{"compound": "NaAg3Br3I", "space_group": "Cm, No. 8", "method": "r2SCAN+D3(BJ)-ATM", "hole effective mass (harmonic mean over directions) [m_0]": 0.833}
{"compound": "Cu2TeI3Br3", "space_group": "P1, No. 1", "method": "rVV10", "remark": "doubtful", "hole effective mass (harmonic mean over directions) [m_0]": 0.653}
{"compound": "Ba2PbSrO4", "space_group": "Cmmm, No. 65", "method": "MS0", "hole effective mass (harmonic mean over directions) [m_0]": 0.836}
{"compound": "Pb3HgSTe3", "space_group": "Pm, No. 6", "method": "DFT-PBEsol", "hole effective mass (harmonic mean over directions) [m_0]": 0.233, "highest Gamma-point phonon wavenumber of the calculated cell [cm-1]": 209.7}
{"compound": "RbSrSb", "space_group": "P4/nmm, No. 129", "method": "DFT (r2SCAN)", "hole effective mass (harmonic mean over directions) [m_0]": 1.022}
{"compound": "LiFeO6Cl", "space_group": "P312, No. 149", "method": "r2SCAN+rVV10", "hole effective mass (harmonic mean over directions) [m_0]": 1.427, "largest local magnetic moment (spin contribution) [μB]": 1.655}
{"compound": "NaBeAs", "space_group": "P-6m2, No. 187", "method": "DFT (r2SCAN)", "hole effective mass (harmonic mean over directions) [m_0]": 0.538}
{"compound": "MgSnGe2O4", "space_group": "I4mm, No. 107", "method": "MVS", "remark": "doubtful", "hole effective mass (harmonic mean over directions) [m_0]": 2.068}
{"compound": "zinc tantalate", "space_group": "Imm2, No. 44", "method": "DFT-PBEsol", "hole effective mass (harmonic mean over directions) [m_0]": 1.553, "shear modulus (VRH average) [GPa]": 80.35, "polycrystalline Young's modulus (Hill) [GPa]": 210.6, "Hill-averaged Poisson ratio": 0.310, "v_L (polycrystal) [km/s]": 6.031}
{"compound": "Lu2CN2O2", "space_group": "P63/mmc", "method": "DFT-PBEsol", "remark": "doubtful: two programs disagree under PBEsol", "hole effective mass (harmonic mean over directions) [m_0]": 6.231}
{"compound": "Cd2HgSeTe2", "space_group": "Imm2", "method": "DFT (r2SCAN)", "hole effective mass (harmonic mean over directions) [m_0]": 0.143}
{"compound": "BeInAlS4", "space_group": "I-4, No. 82", "method": "mBEEF", "remark": "doubtful", "hole effective mass (harmonic mean over directions) [m_0]": 2.188}
{"compound": "BaCa4Te5", "space_group": "C2/m, No. 12", "method": "DFT (LDA)", "hole effective mass (harmonic mean over directions) [m_0]": 0.311}
{"compound": "Zn6S2Te3Se", "space_group": "P1, No. 1", "method": "DFT (r2SCAN)", "hole effective mass (harmonic mean over directions) [m_0]": 0.324, "highest Gamma-point phonon wavenumber of the calculated cell [cm-1]": 300.0, "energy of mixing ΔE_mix (reference states: Zn3SSe2 and Zn3STe2, both in space group Cc) [meV per atom]": 7.964}
{"compound": "RbLiPdF6", "space_group": "P312, No. 149", "method": "DFT (r2SCAN)", "remark": "doubtful", "hole effective mass (harmonic mean over directions) [m_0]": 6.797}
{"compound": "ZnInGaSnN4", "space_group": "Pm, No. 6", "method": "mBJ", "remark": "doubtful", "hole effective mass (harmonic mean over directions) [m_0]": 0.936}
{"compound": "RbCa2Cl5", "space_group": "Immm", "method": "DFT (LDA)", "remark": "doubtful", "hole effective mass (harmonic mean over directions) [m_0]": 2.165}
{"compound": "K2PdH2", "space_group": "I4/mmm, No. 139", "method": "DFT (LDA)", "hole effective mass (harmonic mean over directions) [m_0]": 1.174}
{"compound": "Li4TeSeS4", "space_group": "C2/m, No. 12", "method": "DFT-PBEsol", "hole effective mass (harmonic mean over directions) [m_0]": 0.808, "shear modulus (VRH average) [GPa]": 15.59, "polycrystalline Young's modulus (Hill) [GPa]": 41.58, "Hill-averaged Poisson ratio": 0.334, "v_L (polycrystal) [km/s]": 4.386}
{"compound": "NaAgAu2Se2", "space_group": "C2/m, No. 12", "method": "HLE16", "hole effective mass (harmonic mean over directions) [m_0]": 0.959}
{"compound": "Ba4SSe3", "space_group": "P4/mmm, No. 123", "method": "DFT (LDA)", "hole effective mass (harmonic mean over directions) [m_0]": 0.467}
{"compound": "BaSrAuBi", "space_group": "F-43m", "method": "DFT-PBEsol", "hole effective mass (harmonic mean over directions) [m_0]": 0.239, "shear modulus (VRH average) [GPa]": 18.18, "polycrystalline Young's modulus (Hill) [GPa]": 46.99, "C11 [GPa]": 71.06, "C12 [GPa]": 20.98}
{"compound": "MgSnS2", "space_group": "P3m1, No. 156", "method": "PBEsol+SOC", "hole effective mass (harmonic mean over directions) [m_0]": 0.721}
{"compound": "Rb2TiBrCl5", "space_group": "I4mm, No. 107", "method": "DFT (r2SCAN)", "remark": "doubtful", "hole effective mass (harmonic mean over directions) [m_0]": 1.263}
{"compound": "B7N4P3", "space_group": "I-4m2", "method": "SCAN+rVV10", "hole effective mass (harmonic mean over directions) [m_0]": 0.351}
{"compound": "MgB2Se2S2", "space_group": "Cm", "method": "DFT (LDA)", "remark": "doubtful", "hole effective mass (harmonic mean over directions) [m_0]": 0.550}
{"compound": "CsKGe2F6", "space_group": "Pm, No. 6", "method": "DFT (r2SCAN)", "remark": "doubtful: two programs disagree under PBEsol", "hole effective mass (harmonic mean over directions) [m_0]": 1.563}
{"compound": "barium aluminum niobate", "space_group": "Fm-3m, No. 225", "method": "WC", "remark": "doubtful", "hole effective mass (harmonic mean over directions) [m_0]": 1.206}
{"compound": "HgZn4Se4Te", "space_group": "Imm2", "method": "HLE17", "hole effective mass (harmonic mean over directions) [m_0]": 0.331}
{"compound": "NaLi2ScP2", "space_group": "P-3m1", "method": "PBEsol+SOC", "remark": "doubtful: the gap is so narrow that the bands may be inverted", "hole effective mass (harmonic mean over directions) [m_0]": 0.311}
{"compound": "TeSeO6", "space_group": "R-3", "system": "1 + 1 superlattice", "method": "TASK", "hole effective mass (harmonic mean over directions) [m_0]": 2.458}
{"compound": "MgHgZn2Te4", "space_group": "Cm", "method": "DFT (LDA)", "hole effective mass (harmonic mean over directions) [m_0]": 0.196}